Q: What does rev-vdW-DF2//r2SCAN+rVV10 give for MoCl5 adsorbed on a full inhibitor layer of (tert-butyl)(dimethylamino)dimethylsilane (bound by SiMe2(tBu)(NMe2) + H* → SiC6H15* + C2H7N; 2.1 per nm²), less one molecule per cell, on amorphous SiO2 with 4.1 OH per nm² (1.45 nm² cell) (remark: not checked against measurements; one patch of a glass that a learned potential made; the slab has a lower form)?
A: The molecular adsorption energy (negative if bound) is -0.60 eV.

Task: estimate the r2SCAN+rVV10 result for tricarbonyl(trimethylenemethane)ruthenium adsorbed on a full inhibitor layer of thiophene (bound by thiophene → C4H3S* + ½ H2; 3.9 per nm²) on bare TiN(100) slab (1.78 nm² surface unit cell) (remark: not checked against measurements).
Answer: molecular adsorption energy (negative if bound) -0.81 eV